Simulation summary

Task: estimate the DFT-r2SCAN result for the (001) surface of MgAu [I41/amd].
Answer: E<sub>surf</sub> 0.9 J/m2

Task: estimate the r2SCAN+U result for YTi<sub>15</sub>O<sub>24</sub> [R-3].
Answer: net magnetization 0.4 μB/atom

Task: estimate the DFT-r2SCAN result for Ba<sub>3</sub>Cu<sub>2</sub>O<sub>5</sub> [P-1].
Answer: V/N 17 Å³/atom

Task: estimate the r2SCAN+rVV10 result for In<sub>2</sub>TeSe<sub>5</sub> [P1].
Answer: ρ<sub>calc</sub> 5.47 g/cm³, formation energy ΔE<sub>cp</sub> relative to the most competing phases 29 meV/atom and energy of cohesion 3.06 eV per atom